First-principles data

MS0 gives CaZrPd2 [P4/mmm] (remark: doubtful) a mean Fermi speed of 4.767 10⁵ m/s.

MS-B86bl predicts that HfNb2Au [P4/mmm] (remark: doubtful) has a mean Fermi speed of 3.147 10⁵ m/s.

DFT (LDA) gives Sc3Zr [Pm-3m] (remark: doubtful) a mean Fermi speed of 2.225 10⁵ m/s.

DFT (r2SCAN) predicts that BaLa2Cd [P4mm] (remark: doubtful) has a mean Fermi speed of 2.370 10⁵ m/s.

DFT-PBEsol gives Ag2ScGe [P4/mmm] (remark: doubtful) a mean Fermi speed of 4.971 10⁵ m/s.

r²SCAN+rVV10 predicts that Ni2CuGa [P4/mmm] (remark: doubtful) has a mean Fermi speed of 3.853 10⁵ m/s.

DFT-PBEsol predicts that AlZn3 [R-3m] (+3% biaxial strain in the (0001) plane) (remark: doubtful) has a mean Fermi speed of 14.14 10⁵ m/s.

DFT (r2SCAN) gives RuPdGa2 [P4/mmm] (remark: doubtful) a mean Fermi speed of 5.679 10⁵ m/s.